{"compound": "Hf4Co7Ge6", "space_group": "Im-3m", "system": "Cd dopant on a Ge site (Cd_Ge), 1 out of 12", "method": "LDA", "remark": "doubtful: it includes the strain energy of another functional's geometry", "substitutional energy [eV]": 2.04}
{"compound": "Zr3Au2In", "space_group": "P4/mmm", "system": "Ti dopant on a Zr site (Ti_Zr) (next to 4 Au, 4 In and 4 Zr), 1 out of 12", "method": "HSE06", "substitutional energy [eV]": 0.50}
{"compound": "ordered Sn0.375Ge0.625", "space_group": "Fmm2", "system": "Sb dopant on a Ge site (Sb_Ge) (site 2 of 3), 1 out of 20", "method": "LDA", "substitutional energy [eV]": 0.41}
{"compound": "GeSe2", "space_group": "Fdd2", "system": "Sc dopant on a Ge site (Sc_Ge) (site 1 of 2), 1 out of 12", "method": "PBEsol", "substitutional energy [eV]": -2.55}
{"compound": "Cr6GaGe", "space_group": "Pm-3", "system": "Pb substituting for Ga, 1 in 4", "method": "PET-MAD-S 1.6 (machine-learned potential)", "substitutional energy [eV]": 3.27}
{"compound": "D022 NbPd3", "system": "Ge dopant on a Nb site (Ge_Nb), 1 out of 9", "method": "HSE06", "substitutional energy [eV]": 0.42}
{"compound": "PdGaAl", "space_group": "I4mm", "system": "Zn dopant on a Ga site (Zn_Ga), 1 out of 9", "method": "HSE06", "substitutional energy [eV]": -0.19}
{"compound": "WMo5Co7", "space_group": "R3m", "system": "Nb dopant on a W site (Nb_W), 1 out of 4", "method": "r2SCAN", "remark": "doubtful", "substitutional energy [eV]": -0.52}